DFT results

Task: estimate the r²SCAN result for an In atom (bonded to 6 O; 2.80 Å from the defect) at interstitial H (charge -1; as a hydroxyl; nearest metals Zn at 2.4 Å, Ga at 2.7 Å, In at 2.8 Å, In at 2.9 Å and Zn at 3.3 Å) in InGaZnO4 in the amorphous phase (remark: not checked against measurements; a learned potential made the glass; metals trap two of the electrons, and in HSE06 such forms are almost never as stable as charge +1; includes a lasting rearrangement of the glass; without the cell's charged background, about 0.2 eV higher per unit of positive charge; with the core hole its sign may differ).
Answer: initial-state In 1s core-level binding energy shift relative to the In average in the defect-free film 0.30 eV and In 1s binding energy shift without final-state effects, relative to the same atom in the absence of the defect 0.00 eV